the gas-phase reaction AlMe2(acac) → AlMe(acac) + Me, acac: acetylacetonato / PBE0-D3(BJ) (remark: not checked against measurements) / bond dissociation enthalpy at 298 K: 354.0 kJ/mol / reaction entropy at 298 K and 1 bar: 161 J/(mol K)
gas-phase reaction Zr(NHtBu)(NMe2)3 → Zr(NMe2)3 + NHtBu / ωB97M-V//PBE0-D3(BJ) (remark: not checked against measurements) / bond dissociation enthalpy at 298 K: 402.8 kJ/mol / Gibbs energy of reaction at 298 K and 1 bar: 347 kJ/mol / Gibbs energy of reaction at 500 K and 1 bar: 306 kJ/mol / Gibbs energy of reaction at 700 K and 1 bar: 265 kJ/mol
the gas-phase reaction MoF2(OH)3 → MoF(OH)3 + F / r²SCAN-D4//PBE0-D3(BJ) / bond dissociation enthalpy at 298 K: 463.8 kJ/mol
gas-phase reaction SnH3(OH) → SnH3 + OH / ωB97M(2)//PBE0-D3(BJ) (remark: not checked against measurements) / bond dissociation enthalpy at 298 K: 383.0 kJ/mol
the gas-phase reaction GeH2 → GeH + H / ωB97M-V//PBE0-D3(BJ) / bond dissociation enthalpy at 298 K: 286.2 kJ/mol / Gibbs energy of reaction at 298 K and 1 bar: 256 kJ/mol / Gibbs energy of reaction at 500 K and 1 bar: 235 kJ/mol / Gibbs energy of reaction at 700 K and 1 bar: 213 kJ/mol
the gas-phase reaction SnMe → Sn + Me / PBE0-D3(BJ) (remark: spin-orbit coupling is treated only roughly) / bond dissociation enthalpy at 298 K: 206.7 kJ/mol / reaction entropy at 298 K and 1 bar: 99 J/(mol K)
gas-phase reaction Al(NH2)(NMe2)2 → Al(NMe2)2 + NH2 / r²SCAN-D4//PBE0-D3(BJ) (remark: not checked against measurements) / bond dissociation enthalpy at 298 K: 420.2 kJ/mol
gas-phase reaction Nb(NtBu)Et3 → Nb(NtBu)Et2 + Et / CCSD(T)//PBE0-D3(BJ) (remark: not checked against measurements) / bond dissociation enthalpy at 298 K: 272.8 kJ/mol
gas-phase reaction MoEt6 → MoEt5 + Et / ωB97M-V//PBE0-D3(BJ) / bond dissociation enthalpy at 298 K: 79.2 kJ/mol / Gibbs energy of reaction at 298 K and 1 bar: 13 kJ/mol / Gibbs energy of reaction at 500 K and 1 bar: -32 kJ/mol / Gibbs energy of reaction at 700 K and 1 bar: -76 kJ/mol
the gas-phase reaction SnI2 → SnI + I / r²SCAN-D4//PBE0-D3(BJ) (remark: spin-orbit coupling is treated only roughly) / bond dissociation enthalpy at 298 K: 255.4 kJ/mol
gas-phase reaction AsF → As + F / r²SCAN-D4//PBE0-D3(BJ) / bond dissociation enthalpy at 298 K: 417.4 kJ/mol
the gas-phase reaction GeMeCl3 → GeCl3 + Me / CCSD(T)//PBE0-D3(BJ) / bond dissociation enthalpy at 298 K: 336.8 kJ/mol